Computed values

YbPdSb (space group F-43m)
functional: MGGAC
average DOS within approximately ±0.4 eV of the Fermi level: 0.696 states/eV per atom

orthorhombic NiSi (nickel monosilicide) (space group Pmmn, orthorhombic)
functional: HSE06
average DOS within approximately ±0.4 eV of the Fermi level: 0.202 states/eV per atom

monoclinic CoPtCu (space group C2/m, monoclinic)
functional: r2SCAN
average DOS within approximately ±0.4 eV of the Fermi level: 0.681 states/eV per atom
spin polarization near EF: -56.14 %
largest single-site spin moment (m_max): 2.020 Bohr magnetons

orthorhombic In3AsSb2 (space group F222, orthorhombic)
functional: WC
average DOS within approximately ±0.4 eV of the Fermi level: 0.416 states/eV per atom

Ti6InSn (space group P21/m), 2 + 2 superlattice
functional: LDA
average DOS within approximately ±0.4 eV of the Fermi level: 1.167 states/eV per atom

trigonal La2CoNi (space group P-3m1, trigonal), 3 + 3 superlattice
functional: MVS
average DOS within approximately ±0.4 eV of the Fermi level: 0.896 states/eV per atom

cubic Mn2FeGe (space group F-43m, cubic)
functional: optB86b-vdW
remark: doubtful
average DOS within approximately ±0.4 eV of the Fermi level: 0.654 states/eV per atom
largest single-site spin moment (m_max): 2.377 Bohr magnetons

trigonal Ti4ZnGaN2 (space group P-3m1, trigonal), 2 + 2 superlattice
functional: PBEsol
average DOS within approximately ±0.4 eV of the Fermi level: 0.470 states/eV per atom

cubic Ti2FeRh (space group Fm-3m, cubic)
functional: optPBE-vdW
average DOS within approximately ±0.4 eV of the Fermi level: 0.996 states/eV per atom
spin polarization near EF: 20.78 %
largest single-site spin moment (m_max): 0.934 Bohr magnetons
MCA energy (positive for easy-axis anisotropy): 0.000 meV/atom
uniaxial magnetocrystalline anisotropy constant Ku (positive for easy axis): 0.000 MJ/m³
orbital moment of the most magnetic element: 0.013 Bohr magnetons

orthorhombic ordered Ir2Si0.5Ge0.5 (space group Pmc21, orthorhombic), 1 + 1 superlattice
functional: LDA
average DOS within approximately ±0.4 eV of the Fermi level: 0.538 states/eV per atom

SrAlBi2 (space group P4/mmm)
functional: LDA
average DOS within approximately ±0.4 eV of the Fermi level: 0.442 states/eV per atom

hexagonal YRh (space group P63/mmc, hexagonal)
functional: rev-vdW-DF2
average DOS within approximately ±0.4 eV of the Fermi level: 0.426 states/eV per atom

tetragonal ReMoB2 (space group I-4m2, tetragonal), 1 + 1 superlattice
functional: AM05
average DOS within approximately ±0.4 eV of the Fermi level: 0.458 states/eV per atom

monoclinic Ti2CoSb (space group P21/m, monoclinic)
functional: r2SCAN
average DOS within approximately ±0.4 eV of the Fermi level: 0.713 states/eV per atom

orthorhombic AgNi (space group Cmmm, orthorhombic)
functional: PBEsol+SOC
average DOS within approximately ±0.4 eV of the Fermi level: 1.165 states/eV per atom
largest single-site spin moment (m_max): 0.386 Bohr magnetons
maximum on-site orbital magnetic moment (absolute value): 0.049 Bohr magnetons

tetragonal MgMnSe2 (space group P4/mmm, tetragonal), 1 + 1 superlattice
functional: PBEsol
remark: not the ground state
average DOS within approximately ±0.4 eV of the Fermi level: 0.289 states/eV per atom
spin polarization near EF: -25.04 %
largest single-site spin moment (m_max): 4.289 Bohr magnetons

cubic Ni6MnBi (space group Fm-3m, cubic), 1 + 1 superlattice
functional: LDA
average DOS within approximately ±0.4 eV of the Fermi level: 0.960 states/eV per atom
spin polarization near EF: 16.48 %
largest single-site spin moment (m_max): 3.175 Bohr magnetons

tetragonal ordered Ba0.25Sr0.75InP (space group I4mm, tetragonal)
functional: PBEsol+D3(BJ)
average DOS within approximately ±0.4 eV of the Fermi level: 0.290 states/eV per atom

trigonal YCu3AsP (space group P3m1, trigonal), 1 + 1 superlattice
functional: r2SCAN
average DOS within approximately ±0.4 eV of the Fermi level: 0.085 states/eV per atom

A15 Nb3Te
functional: r2SCAN
average DOS within approximately ±0.4 eV of the Fermi level: 0.487 states/eV per atom

NiPtZn6 (space group P4/nmm), 2 + 2 superlattice
functional: PBEsol
average DOS within approximately ±0.4 eV of the Fermi level: 0.264 states/eV per atom

tetragonal PtPdSi (space group P4/nmm, tetragonal)
functional: PBEsol
average DOS within approximately ±0.4 eV of the Fermi level: 0.228 states/eV per atom

tetragonal SrCuAlN (space group P4/nmm, tetragonal)
functional: HSE06
remark: doubtful
average DOS within approximately ±0.4 eV of the Fermi level: 0.232 states/eV per atom

cubic Cr4CoRh (space group F-43m, cubic), 1 + 1 superlattice
functional: r2SCAN
average DOS within approximately ±0.4 eV of the Fermi level: 0.900 states/eV per atom